Computed values

band alignment (HSE06, as a correction to r2SCAN+rVV10) run on N2H8ThW6S20Br8Cl6(001) slab (P-1) finished: CBM energy above the H⁺/H₂ level at pH 7 (HSE06) = 1.83 eV, depth of the valence band edge below the water oxidation level at pH 7 with the HSE06 hybrid functional = -0.02 eV, lower of the HER and OER driving forces at pH 7 for the most stable facet (HSE06) = -0.02 eV
band alignment (HSE06, as a correction to r2SCAN+rVV10) run on LiCu2TaS4 (P-42m), (100) surface, against: water finished: CBM energy above the H⁺/H₂ level at pH 7 (HSE06) = 1.50 eV, depth of the valence band edge below the water oxidation level at pH 7 with the HSE06 hybrid functional = 0.14 eV, lesser of the available HER and OER overpotentials in neutral water at the HSE06 level = 0.14 eV
band alignment (HSE06, as a correction to r2SCAN+rVV10) run on MgAl2Te4 (I-4), (100) surface, atoms: as cut, against: water finished: CBM energy above the H⁺/H₂ level at pH 7 (HSE06) = 0.27 eV, depth of the valence band edge below the water oxidation level at pH 7 with the HSE06 hybrid functional = 1.44 eV, lesser of the available HER and OER overpotentials in neutral water at the HSE06 level = 0.27 eV
band alignment (HSE06, as a correction to r2SCAN+rVV10) run on Mg3ZnTe4 (P3m1), (11-20) surface finished: CBM energy above the H⁺/H₂ level at pH 7 (HSE06) = -0.39 eV, depth of the valence band edge below the water oxidation level at pH 7 with the HSE06 hybrid functional = 0.30 eV, lower of the HER and OER driving forces at pH 7 for the most stable facet (HSE06) = -0.39 eV